Simulation summary

AgGa3P2Se2 (space group P-4m2, No. 115) | PET-MAD-S 1.6 (machine-learned potential) | B0: 64 GPa